According to r2SCAN, AlLaS3 [R-3c] has a mean electron mass of 0.73 electron masses.